HSE06//r2SCAN+rVV10 run on amorphous Si2N2O with 1.7 NH2, 3.4 OH and 3.4 NH per nm², after adsorbing 3.4 HF per nm², 1.18 nm² cell (remark: a rebuilt layer, which a real surface needn't reach; one patch of a glass that a learned potential made; the starting surface has a lower form) finished: valence-band maximum (VBM) of the upper half-slab on the absolute vacuum scale = -6.37 eV, conduction band minimum of the slab's upper half relative to vacuum = -0.77 eV
DFT-LDA run on Li/Hf co-substituted wurtzite GaN with cation-site fractions of 2.08% Li and 4.17% Hf, fully relaxed, one Ga₄₅Hf₂LiN₄₈ SQS, uniform switching through the layered hexagonal (P6_3/mmc) structure (remark: the same calculation in r2SCAN+rVV10 missed its lab check; real films switch at far lower fields) finished: intrinsic E_c from the steepest slope of the path (forward) = 35.1 MV/cm, intrinsic E_c from the steepest slope of the path (backward) = 35.0 MV/cm
DFT (PBEsol) run on diffusion of the interstitial N along the Σ9 (221)[1-10] symmetric tilt grain boundary in CsCl-type RuAl (remark: not checked against measurements) finished: E_seg relative to the same defect in bulk RuAl (negative = bound) = -0.68 eV
r2SCAN meta-GGA run on amorphous In-Ga-Zn-O (In:Ga:Zn = 2:3:1), O atom (bonded to 2 In and 2 Ga at 1.89 to 2.40 Å), quenched sample no. 6, free of defects (remark: such values missed their lab check; a learned potential made the glass) finished: C_Q(¹⁷O) = 4.19 MHz, EFG asymmetry parameter η = 0.69
rev-vdW-DF2 run on clean Ni(111), ordered monolayer of the thiol C6HF5S (R-SH → RS* + ½ H2, R = pentafluorophenyl), molecules packed at 3.21 per nm², 2 to a cell (remark: not checked against measurements; uncertain by about 0.2 μB) finished: FM slab spin moment difference, coated minus uncoated = -0.7 μB per molecule
r2SCAN meta-GGA run on Ga-Zn-O in the amorphous phase (Ga:Zn at. ratio 1:1), O atom (bonded to 2 Ga and 1 Zn; 3.10 Å from the defect) at an O vacancy (charge +2; the missing O was bonded to 2 Ga and 1 Zn; nearest metals Ga at 2.7 Å, Ga at 3.2 Å, Ga at 3.3 Å, Zn at 3.4 Å and Ga at 3.5 Å) (remark: such values missed their lab check; a learned potential made the glass; includes a lasting rearrangement of the glass) finished: C_Q(¹⁷O) = 5.56 MHz, EFG asymmetry parameter η = 0.48
r2SCAN+rVV10 run on SiH(NMe2)3 adsorbed on GaN(0001), with OH on three in four of the top Ga atoms and H2O on the rest, not dissociated, surface concentration 0.95E14 cm-2 (remark: the slab has an unscreened polarization field; the surface is metastable, as it has a lower form) finished: deformation energy of the substrate = 0.04 eV, adsorbate distortion energy = 0.04 eV, interaction energy of adsorbate and substrate frozen in their adsorbed geometries = -0.75 eV, ΔE_c,nl on adsorption (nonlocal dispersion term) = -0.48 eV
r2SCAN on HSE06 geometries run on cubic diamond (carbon), In on a lattice site (In_C), charge +1, spin 1, about C3v symmetry, nucleus: C with 4 C at 1.52 to 1.55 Å, 2.28 Å from the atom with the most spin, mean of 6 alike finished: net spin within the atom's Voronoi cell = 0.039 electrons
RPBE//rev-vdW-DF2 run on surface reaction Ni(CH₂CHCH₂)_ads → Ni(CH₂CHCH)_ads + H_ads on NiSi(010) terminated by both Ni and Si atoms (axis convention b < a < c) (remark: this method puts whole depositions too far uphill) finished: ΔE_r (each adsorbed species calculated separately) = 0.22 eV
DFT (PBEsol) run on a CuInP2S6-type monolayer of CuGaP2Se6, uniform polarization reversal at fixed lattice (remark: not checked against measurements) finished: polarization reversal barrier = 31.26 meV per 10-atom cell
r2SCAN meta-GGA run on TaC (Fm-3m), dissolved Y, rich limits set by the pure elements or spontaneous vacancies, ignoring other compounds (remark: this method missed its lab check) finished: equilibrium activation energy for diffusion by the Ta vacancy mechanism, relative to its most stable site (Ta-rich limit) = 8.00 eV, activation energy for Ta-vacancy-mediated diffusion at equilibrium under C-rich conditions, referenced to the most stable site = 7.37 eV
RPBE ΔSCF on r2SCAN+rVV10 geometries run on clean Pd(111), Cl atom (bonded to Hf, and to Pd of the surface; one of 3 alike) of intact adsorbed HfCl4, θ = 0.95 nm⁻² (remark: its lab check passed, but had no case like this) finished: E_B(Cl 2p3/2) (E_F = 0, calibrated to one experimental line) = 198.30 eV
RPBE//rev-vdW-DF2 run on reaction Rh(EtCp)(CO)2* → Rh(EtCp)(CO)* + CO* on Rh(111) precovered with 10.2 O per nm², surface cell area 1.57 nm² finished: transition-state level on the energy profile, with the gas-phase reactant as zero = 0.39 eV, ΔE_TS relative to the clean surface (gas-phase reference for both) = 1.64 eV
HSE06 hybrid DFT run on wurtzite aluminum nitride, Sb incorporated on the N sublattice (Sb_N), charge +1, spin 1/2, about C3v symmetry, nucleus: N with 4 Al at 1.87 to 1.90 Å, 3.07 Å from the atom with the most spin, mean of 3 alike finished: ¹⁴N isotropic hyperfine coupling constant = 13.1 MHz, dipolar hyperfine coupling T of ¹⁴N (A∥ = A_iso + 2T) = 3.92 MHz, ¹⁴N quadrupole coupling constant e²qQ/h = 0.41 MHz, EFG asymmetry parameter η = 0.23, net spin within the atom's Voronoi cell = 0.076 electrons, s-projected spin magnetization within the atom's PAW sphere = 0.005 electrons
DFT (PBEsol) run on Al (Fm-3m), adsorbed atomic O on the (111) surface, unreconstructed, with the B step (close-packed, with a triangular microfacet), on the vicinal (332) surface with terraces 13.1 Å wide, one O per 8.5 Å of step, with O at the step, bonded to 2 Al of the step's edge and 1 Al of the step's foot finished: Δz above the unrelaxed step-edge atoms = -0.16 Å, lateral distance from the unrelaxed step edge (positive towards the lower terrace) = 0.74 Å, shortest O-Al interatomic distance = 1.83 Å
HSE06 ΔSCF on r2SCAN+rVV10 geometries run on hydroxylated α-Al2O3(0001), with 15.3 bridging OH per nm², C atom (bonded to 3 H and C; one of 5 alike) of intact adsorbed Nb(OEt)5, coverage 0.73 per nm² (remark: not checked against measurements) finished: core-level C 1s binding-energy shift (relative to C bonded to 3 H and C in gaseous Nb(OEt)5) = -1.01 eV
HSE06 on r2SCAN geometries run on amorphous In-Ga-Zn-O (In:Ga:Zn = 1:2:1), O atom (bonded to 1 In and 2 Ga; to 1 In, 2 Ga and 1 Zn without the defect; 2.65 Å from the defect) at interstitial H (charge -1; as a hydroxyl; nearest metals Zn at 2.5 Å, Zn at 2.5 Å, Ga at 2.6 Å, Ga at 2.6 Å and Ga at 2.9 Å) (remark: such values missed their lab check; a learned potential made the glass; metals trap two of the electrons, and in HSE06 such forms are almost never as stable as charge +1; includes a lasting rearrangement of the glass) finished: C_Q(¹⁷O) = -5.25 MHz
PBEsol ΔSCF on r2SCAN+rVV10 geometries run on hydroxylated wurtzite ZnO(0001), with 5.6 bridging OH per nm², N atom (in C5H14NOSn; bonded to 2 C and Sn, and to Zn of the surface) of the adsorbed product of the step O-Sn(iPr)(NMe2)2* + H2O → O-Sn(iPr)(NMe2)(OH)* + HNMe2 (earlier: Sn(iPr)(NMe2)3 binds at O-H and loses NMe2 as HNMe2), coverage 0.92 per nm² (remark: not checked against measurements; the slab has an unscreened polarization field; the product may have lower forms) finished: core-level N 1s binding-energy shift (relative to N bonded to 2 C and Sn in gaseous Sn(iPr)(NMe2)3) = -1.67 eV
r2SCAN meta-GGA run on amorphous In-Zn oxide (In:Zn = 5:1), O atom (bonded to 4 In; 3.40 Å from the defect) at an O vacancy with one H 4.1 Å away (charge +1; as H on metal; the missing O was bonded to 4 In; the metals nearest to the vacant site are In at 2.2 Å, In at 2.3 Å, In at 2.5 Å, In at 2.7 Å and Zn at 2.9 Å) (remark: such values missed their lab check; a learned potential made the glass; the sign means little, as η is near 1) finished: C_Q(¹⁷O) = -2.93 MHz, EFG asymmetry parameter η = 0.93
transition-state theory with Eckart tunneling on ωB97M-V//ωB97X-D3(BJ) run on the gas-phase ligand exchange Sn(CH3)4 + SiH2Cl2 → Sn(CH3)3Cl + SiH2ClCH3 (remark: not checked against measurements; part of the path wasn't followed, so the barrier may be higher) finished: log₁₀ of the rate coefficient in cm³ molecule⁻¹ s⁻¹ at 100 °C in the high-pressure limit = -36.2, log₁₀ of the rate coefficient in cm³ molecule⁻¹ s⁻¹ at 200 °C in the high-pressure limit = -31.7, log₁₀ of the rate coefficient in cm³ molecule⁻¹ s⁻¹ at 300 °C in the high-pressure limit = -28.7, log₁₀ of the rate coefficient in cm³ molecule⁻¹ s⁻¹ at 400 °C in the high-pressure limit = -26.6
r2SCAN+rVV10//rev-vdW-DF2 run on the reaction AlH3* + CuCl* → AlH3Cl* + Cu* on Al/Cu-terminated θ-CuAl2(101) (remark: the same calculation in rev-vdW-DF2 missed its lab check) finished: ΔE‡ from the separately adsorbed reactants = 0.27 eV
RPBE//rev-vdW-DF2 run on CH2 adsorbed on Ru(0001) precovered with 1.3 dmpd per nm², 1.59 nm² cell, dmpd: 2,4-dimethylpentadienyl (remark: the same calculation in rev-vdW-DF2 missed its lab check on clean surfaces) finished: reaction energy of formation from gaseous CH₄ and gaseous H₂ = 0.98 eV
DFT (PBEsol) run on otherwise hydrogen-covered silicon (110) face, band of the wag of SiH2 bonded to C and Ge (mixed with the rock of CH3 bonded to Si; Si-C stretch of CH3 bonded to Si; one mode per cell) at the reacting site after the step SiH3CH3(g) → SiH2CH3* + H* (at two bonded surface atoms (bare Ge and bare Ge)), cell area 1.3 nm² (remark: not checked against measurements; the product may have lower forms; rough, from few k-points) finished: IR intensity per cell summed over both in-plane directions = 16 km/mol
rev-vdW-DF2//r2SCAN+rVV10 run on GaF₃(011̄2) with one added GaF₃ unit, ligand transfer F* + SiCl2(CH3)2 → Cl* + SiFCl(CH3)2, which hands Cl to the added Ga atom (originally bonded to 6 F), 2.01 nm² surface cell (remark: r2SCAN+rVV10 missed its lab check on barriers; a bond has opened before the start, over an unknown barrier; a higher saddle may lie on the way; the barrier may be largely the molecule's release from another site) finished: activation barrier relative to the adsorbed state = 1.12 eV, energy of the transition state relative to the isolated reactants = 0.27 eV, activation energy of the reverse reaction, measured from the adsorbed products = 0.50 eV
r2SCAN on r2SCAN+rVV10 geometries run on clean β-Ga₂O₃(010) surface, C atom (in C4H10Ga; bonded to 3 H and C; 2.4 Å above the adsorbate-free surface's top heavy atom) of reacted GaEt3 (split into C4H10Ga (on O) and C2H5 (on Ga)), θ = 0.73 nm⁻² (remark: the surface is metastable, as it has a lower form; other products may be lower) finished: ground-state Bader charge of C = 0.05 e, final-state Bader charge of C, including the core-hole charge = -1.08 e, number of electrons gained by the adsorbate on core-hole formation from Bader analysis, which overestimates the charge transfer = 0.12
ωB97M-V//ωB97X-D3(BJ) run on gas-phase reaction MoH2Cp2 + Si(NH2)(OSiH3)3 → MoH(NHSi(OSiH3)3)Cp2 + H2, second reactant: a molecular model of an amino group on oxide; surface modeled: silicon oxynitride (remark: not checked against measurements) finished: singlet TS enthalpy relative to isolated reactants (T = 298 K) = 230.7 kJ/mol
RPBE//rev-vdW-DF2 run on reaction Ir(cod)(Cp)* → Ir(Cp)* + cod* on Ir(211) precovered with 7.7 CO per nm², 1.82 nm² cell, cod: 1,5-cyclooctadiene (remark: the barrier may be too high, as the path starts above the reactants' lowest state; the clean surface was searched harder than the layer; no saddle was found on the path; it binds differently on the clean surface; the clean surface's value is doubtful) finished: ΔE_max of the proposed path (covered − clean surface, gas-phase reference) = 4.73 eV
PBEsol on HSE06 geometries run on 4H-silicon carbide, Be incorporated on the Si sublattice adjacent to B incorporated on the Si sublattice (Be_Si–B_Si), 4H polytype, charge 0, spin 1/2, on the hexagonal site of Si and the hexagonal site of Si, about C1 symmetry, nucleus: Si with 4 C at 1.87 to 1.90 Å, 1.87 Å from the atom with the most spin (remark: the cell is far too small for this state; the isotropic part lacks core polarization) finished: ²⁹Si isotropic hyperfine coupling constant = 4.94 MHz, ²⁹Si dipolar hyperfine coupling T (A∥ = a_iso + 2T) = -0.40 MHz
TASK on r2SCAN geometries run on CdTe (F-43m) with N replacing 1.56% of the Te atoms (2.3×10²⁰ cm⁻³), periodically arranged neutral impurities, cell dimensions from r2SCAN+rVV10 for the undoped crystal, no spin-orbit interaction (remark: the same calculation in HSE06 missed its lab check) finished: rigid-band blue shift of the absorption edge of the undoped host at the same hole density = 0.161 eV, optical effective mass of the undoped host at the same hole concentration in the rigid-band approximation = 0.604 m₀, rigid-band unscreened plasma energy of the pristine host at equal hole density = 0.718 eV
HSE06 on r2SCAN geometries run on Ga-Zn-O in the amorphous phase (Ga:Zn at. ratio 5:1), H atom (neighbours Ga at 1.55 Å (which has 3 O), Ga at 2.13 Å (4 O); nearest O at 2.48 and 2.81 Å) at an O vacancy holding one H (charge +1; as H on metal; the missing O was bonded to 3 Ga; nearest metals Ga at 1.8 Å, Ga at 2.3 Å, Ga at 3.1 Å, Zn at 3.1 Å and Ga at 3.5 Å) (remark: such values missed their lab check, which had only other elements; a learned potential made the glass) finished: NQCC C_Q for ²H = 0.078 MHz, EFG asymmetry parameter η = 0.22
r2SCAN+rVV10//rev-vdW-DF2 run on reaction Al(CH3)2Cl* → Al(CH3)Cl* + CH3* on Al/Ni-terminated NiAl(110) precovered with 3.0 (EtCp) per nm², surface cell area 1.64 nm² (remark: the same calculation in rev-vdW-DF2 missed its lab check on clean surfaces' barriers) finished: transition-state level on the energy profile, with the gas-phase reactant as zero = 0.47 eV
B3LYP-D4/C-PCM with 12 explicit outer waters run on [Hg(C₂O₄)(OH)(H₂O)]− in water, seesaw, singlet, ligand bound by 2 carboxyl O; ligand, in any protonation state: oxalate finished: average Hg–O(carboxyl) bond length = 2.308 Å, mean Hg–OH bond distance = 2.042 Å, average Hg–OH₂ bond length = 2.684 Å, no. of H-bonds donated to outer H₂O = 3, number of H-bonds accepted from outer-shell waters = 7